Simulation summary

[PBEsol+DMFT] Ti₄O₅ (I4/m): highest long-lived on-site d-electron moment in the paramagnetic (PM) phase = 0.156 μ_B, max. d-shell μ_inst = 1.435 μ_B
[optPBE-vdW] Ga₂InAs₂Sb (010) surface (Cm), thickness t = 4.2 Å: conduction band minimum below the vacuum level = 3.88 eV
[HSE] ZnCuRhLa (11-20) surface (R3m), thickness t = 4.3 Å (remark: doubtful: it includes the strain energy of another functional's geometry): γ_surf = 1.13 J m⁻²
[HISS] CdTlRbSe₂ (010) surface (C2/m), thickness t = 8.8 Å: calculated Eg = 2.76 eV
[r2SCAN+SOC] BiCu₃O₄ (Pm-3n): DOS near EF (about ±0.4 eV) = 0.413 states/eV per atom
[r²SCAN] NiSrSi₂ (11-20) surface (R3m), thickness t = 7.8 Å: DOS near EF (about ±0.2 eV) = 0.492 states/eV per atom
[r2SCAN+rVV10] Pb₃CoZr₅ (P6₃/mcm), aluminum-on-cobalt substitution, substitution level 1/4: DOS near EF (about ±0.4 eV) = 0.773 states/eV per atom
[HSE] CsHF (C2/m), oxygen-on-fluorine substitution, substitution level 1/8: calculated largest Eg near the Fermi energy = 5.339 eV, calculated energy of the lowest unoccupied state relative to the highest occupied state = 0.441 eV, net μ_spin per cell = 1 μ_B, max. atomic spin moment ms = 0.024 μ_B
[vdW-DF] SrY4Se5 (R-3m) (remark: doubtful: it includes the strain energy of another functional's geometry): enthalpy of formation = -1.88 eV atom⁻¹
[PBEsol+SOC] B1 AmP (001) surface, thickness t = 14.0 Å: DOS near EF (about ±0.2 eV) = 2.120 states/eV per atom, max. atomic spin moment ms = 5.753 μ_B, maximum on-site orbital magnetic moment (absolute value) = 1.146 μ_B
[HSE] ZnBa (P6₃/mmc): calculated Eg = 0.00 eV
[r²SCAN] V5GaGe2 (I4/mcm), (101) surface, 10.6 Å film: average nearest-neighbor distance = 2.479 angstrom, height difference between the highest and lowest nuclei in the film = 9.196 angstrom, minimum nearest-neighbour distance = 2.367 angstrom